First-principles data

compound & space group & case & functional & remark & result \\
\hline
cubic Sn₇Ge & P4̄3m, cubic & - & DFT (PBE) & - & bulk modulus B 38 GPa \\
vacancy-ordered double perovskite Rb₂TeCl₆(111) slab & Fm3̄m, cubic & d_slab = 12.2 Å & r2SCAN meta-GGA & doubtful: it includes the strain energy of another functional's geometry & E_surf 0.1 J m⁻² \\